Computed values

Formula & Space group & Functional & Volume [Å³/atom] \\
\hline
Al1 Cd1 N3 Si1 & No. 4 & MS-B86bl & 12 \\
Ge2 Si1 & No. 44 & GFN1-xTB (tight binding) & 24 \\
In1 N2 Sc1 & No. 115 & PBE0 & 15 \\
InGaNAs & R3m & DFT (LDA) & 18 \\